First-principles data

Task: estimate the r2SCAN on HSE06 geometries result for N replacing O in monoclinic HfO2 (No. 14) (charge +2, spin 1/2, on the O site with 3 Hf at a mean 2.08 Å, about C1 symmetry, nucleus: Hf with 6 O at 2.03 to 2.28 Å and 1 N at 2.14 Å, 2.14 Å from the atom with the most spin) (remark: the isotropic part lacks core polarization).
Answer: isotropic ¹⁷⁷Hf hyperfine coupling a -11.4 MHz and axial ¹⁷⁷Hf hyperfine coupling b (A∥ = a + 2b) 0.86 MHz